DFT results

1. two-atom system of uncharged He and Cs in free space, lowest electronic state found: scalar-relativistic r2SCAN HOMO energy at 0.8 Å -2.54 eV, HOMO energy at 0.9 Å -2.61 eV, HOMO energy at 1 Å -2.63 eV, HOMO energy at 1.1 Å -2.60 eV, HOMO energy at 1.2 Å -2.52 eV, HOMO energy at 1.3 Å -2.44 eV
2. an isolated pair of neutral Ca and Ba atoms, lowest electronic state found: scalar-relativistic r2SCAN HOMO energy at 1.3 Å -3.10 eV, HOMO energy at 1.4 Å -3.02 eV, HOMO energy at 1.5 Å -2.69 eV, HOMO energy at 1.6 Å -2.48 eV, HOMO energy at 1.8 Å -2.48 eV, HOMO energy at 2 Å -2.55 eV
3. an isolated pair of neutral Mn and Cd atoms, lowest electronic state found: scalar-relativistic r2SCAN HOMO energy at 2.2 Å -3.16 eV, HOMO energy at 2.4 Å -3.73 eV, HOMO energy at 2.6 Å -3.86 eV, HOMO energy at 2.8 Å -3.98 eV, HOMO energy at 3 Å -4.09 eV
4. an isolated pair of neutral Ne and Ca atoms, lowest electronic state found: scalar-relativistic r2SCAN HOMO energy at 2.6 Å -3.61 eV, HOMO energy at 2.8 Å -3.66 eV, HOMO energy at 3 Å -3.70 eV, HOMO energy at 3.25 Å -3.74 eV, HOMO energy at 3.5 Å -3.77 eV
5. an isolated pair of neutral Ca and Pt atoms, lowest electronic state found: scalar-relativistic r2SCAN HOMO energy at 1.3 Å -3.36 eV, HOMO energy at 1.4 Å -3.39 eV, HOMO energy at 1.5 Å -3.49 eV, HOMO energy at 1.6 Å -3.65 eV, HOMO energy at 1.8 Å -4.02 eV, HOMO energy at 2 Å -4.34 eV
6. two-atom system of uncharged Ar and Zr in free space, lowest electronic state found: scalar-relativistic r2SCAN HOMO energy at 0.25 Å -4.79 eV, HOMO energy at 0.3 Å -4.35 eV, HOMO energy at 0.35 Å -3.93 eV, HOMO energy at 0.4 Å -3.66 eV, HOMO energy at 0.45 Å -3.56 eV, HOMO energy at 0.5 Å -3.59 eV
7. two-atom system of uncharged Ne and As in free space, lowest electronic state found: scalar-relativistic r2SCAN HOMO energy at 1.6 Å -4.11 eV, HOMO energy at 1.8 Å -4.29 eV, HOMO energy at 2 Å -4.65 eV, HOMO energy at 2.2 Å -5.24 eV, HOMO energy at 2.4 Å -5.65 eV, HOMO energy at 2.6 Å -5.91 eV
8. an isolated pair of neutral P and Re atoms, lowest electronic state found: scalar-relativistic r2SCAN HOMO energy at 1.2 Å -4.49 eV, HOMO energy at 1.3 Å -4.22 eV, HOMO energy at 1.4 Å -4.98 eV, HOMO energy at 1.5 Å -5.21 eV, HOMO energy at 1.6 Å -5.31 eV, HOMO energy at 1.8 Å -5.40 eV
9. an isolated pair of neutral Ga and I atoms, lowest electronic state found: scalar-relativistic r2SCAN HOMO energy at 1.3 Å -3.87 eV, HOMO energy at 1.4 Å -4.09 eV, HOMO energy at 1.5 Å -4.30 eV, HOMO energy at 1.6 Å -4.51 eV, HOMO energy at 1.8 Å -4.95 eV, HOMO energy at 2 Å -5.41 eV
10. an isolated pair of neutral Ni and Pd atoms, lowest electronic state found: scalar-relativistic r2SCAN HOMO energy at 0.7 Å -4.71 eV, HOMO energy at 0.8 Å -4.78 eV, HOMO energy at 0.9 Å -4.70 eV, HOMO energy at 1 Å -4.46 eV, HOMO energy at 1.1 Å -4.26 eV, HOMO energy at 1.2 Å -3.94 eV
11. two-atom system of uncharged Nb and Tc in free space, lowest electronic state found: scalar-relativistic r2SCAN HOMO energy at 0.3 Å -3.15 eV, HOMO energy at 0.35 Å -3.15 eV, HOMO energy at 0.4 Å -2.92 eV, HOMO energy at 0.45 Å -3.14 eV, HOMO energy at 0.5 Å -3.09 eV, HOMO energy at 0.6 Å -2.83 eV